{"formula": "[Ga(C10H13N2O8)(H2O)] in water", "case": "octahedral, singlet, ligand bound by 2 amine N and 3 carboxyl O, protonated at carboxyl O; ligand, in any protonation state: ethylenediaminetetraacetate", "xc": "B3LYP-D4/C-PCM with no outer waters", "shortest Ga–O(carboxyl) bond length [angstrom]": 1.955, "longest Ga–O(carboxyl) bond length [angstrom]": 1.973, "shortest Ga–N(amine) bond length [angstrom]": 2.105, "longest Ga–N_amine bond length [angstrom]": 2.216, "Ga–OH2 bond length [angstrom]": 1.995}